First-principles data

orthorhombic LuPtGe (Pnma), relaxed using the r2SCAN functional, b the shortest axis and c the longest
functional: r2SCAN + SOC
specific Sharvin conductance, (111) plane: 0.465 ×10¹⁵ S/m²